Calculated properties

We ran DFT-PBEsol on neutral silver on the yttrium site (AgY) (site 1 of 2) in AgGa₁₂Y₃ (P4/mmm, tetragonal) (vs. pure elements, 32 atoms/cell) and found that its formation energy is 3.31 eV. We ran r2SCAN+D3(BJ) on a neutral aluminum interstitial (Alᵢ) in Al₂Se₃ (P3m1, trigonal) (45-atom cell, Se-rich growth conditions) and found that its formation energy is 4.68 eV. We ran rVV10 on a neutral selenium vacancy defect (VSe) (site 3 of 4) in Mg₂PbSe₄Sn (Pmm2, orthorhombic) (vs. pure elements, 32 atoms/cell) (remark: doubtful: it includes the strain energy of another functional's geometry) and found that its formation energy is 2.20 eV. We ran r2SCAN+SOC on a neutral Ag vacancy (site 1 of 5) in Ag12Zn3Ga (P4/mmm) (32-atom cell, from the pure elements) (remark: doubtful: it includes the strain energy of another functional's geometry) and found that its formation energy is 0.64 eV. When neutral aluminum on the rhodium site (AlRh) in Al₄LaPd₂Rh (R3̄m, rhombohedral) (vs. pure elements, 32 atoms/cell) is calculated with PET-OMat-S (machine-learned potential), the formation energy is 2.16 eV. When a neutral Mg vacancy in MgZn2O3 (Pmn21) (48-atom cell, from the pure elements) is calculated with DFT-HSE06 (remark: doubtful: it includes the strain energy of another functional's geometry), the formation energy is 9.64 eV. We ran DFT (LDA) on a neutral titanium vacancy defect (VTi) in Se₂Si₂TiZr (P4mm, tetragonal) (vs. pure elements, 48 atoms/cell) (remark: doubtful: it includes the strain energy of another functional's geometry) and found that its formation energy is 4.04 eV. We ran MACE-MPA-0 (machine-learned potential) on a neutral yttrium vacancy defect (VY) in Ca₂Cu₂Y (P4/mbm, tetragonal) (vs. pure elements, 30 atoms/cell) and found that its formation energy is 0.98 eV. When a neutral Ar interstitial in AuAg (P-3m1) (36-atom cell, Au-rich) is calculated with DFT-r2SCAN, the formation energy is 7.10 eV. When a neutral barium vacancy defect (VBa) (next to 9 Ba, 1 In and 3 Mg) in Ba₆InMg₂ (Fmmm, orthorhombic) (vs. pure elements, 27 atoms/cell) is calculated with DFT-HSE06 (remark: doubtful: it includes the strain energy of another functional's geometry), the formation energy is 1.54 eV. When neutral manganese on the gallium site (MnGa) in CoGa₂Mn (I4/mmm, tetragonal) (vs. pure elements, 32 atoms/cell) is calculated with SevenNet-l3i5 (machine-learned potential) (remark: doubtful: it relaxed to a cell whose proportions differ from the given one's by over 8%), the formation energy is -0.07 eV. We ran PET-OMat-S (machine-learned potential) on a neutral aluminum vacancy defect (VAl) in AlAu₃Ba₂Zn₄ (P4̄m2, tetragonal) (vs. pure elements, 40 atoms/cell) and found that its formation energy is 0.67 eV.